Computed values

| formula | space group | system | method | remark | result | expt. |
|---|---|---|---|---|---|---|
| O6PdSrTe (11-20) | No. 149 | outermost layer half a layer of O, subsurface half a layer of O and O, from the bulk band edges | DFT (r2SCAN) | - | EA 5.2 eV | - |
| delafossite AgRhO2 | R-3m | C on O's site | r2SCAN with HSE06 band edges | further charges may be stable | N_unpaired (q = 0) 0.00; N_unpaired (q = -1) 1 | - |
| AgLa3 (102) | No. 123 | outermost layer La, subsurface LaAg | DFT (r2SCAN) | - | outward displacement of the outermost La atoms relative to the slab centre 0.14 Å | - |
| scheelite-type HfO4Si (110) | - | outermost layer 2 O, subsurface HfSi, from the bulk band edges | DFT (r2SCAN) | - | valence band maximum below the vacuum level 7.9 eV | - |
| 4H-CSi | No. 186 | vacancy–Cl complex (V(Si)–Cl(C)) | hybrid DFT (HSE06) | v_Si(-4) may not be converged; v_Si can rearrange into a lower defect | E_bind for EF at the CBM (isolated defects minus complex) 5.36 eV | - |
| Fe2Si | P-3m1 | neutral Si vacancy, Si-rich | DFT (r2SCAN) | ends as Fe on Si's site beside a vacancy of Fe | ΔEf 2.2 eV | - |
| zinc-blende BeS | F-43m | Cl on S's site | hybrid DFT (HSE06) | - | trap level Et − Ev (+/0) 3.99 eV; trap depth Ec − Et (+/0) 0.10 eV; trap level Et − Ev (0/−) 4.04 eV; trap depth Ec − Et (0/−) 0.05 eV | - |
| Ba3Lu4O9 | R32 | Zr on Lu's site, site 6c at 0 0 0.28 | r2SCAN with HSE06 band edges | The perfect crystal gains by a distortion that a defect or a carrier set off in another calculation, so it is probably unstable at 0 K, and these numbers are for the undistorted form | full width at half maximum of the emission band at room temperature for hole capture at charge 0 0.47 eV | - |
| O2Sn (001) | No. 60 | outermost layer O, subsurface Sn, O, O, Sn, O, O and Sn, from the bulk band edges | hybrid DFT (HSE06) | - | valence band maximum below the vacuum level 9.1 eV | O2Sn (P42/mnm): ionisation energy = 7.9 eV |
| B2 InTe (210) | - | outermost layer half a layer of Te, subsurface In | r2SCAN+rVV10 | - | outward displacement of the outermost Te atoms relative to the slab centre 0.07 Å | - |
| Y2Ir3Si5 | Ibam | (010) surface, ending in Si over Ir | DFT (r2SCAN) | - | outward displacement of the outermost Si atoms relative to the slab centre -0.31 Å | - |
| LaInTeO6 | P312 | (10-10) surface, ending in In over 2 O, from the bulk band edges | hybrid DFT (HSE06) | - | valence band maximum below the vacuum level 7.3 eV | - |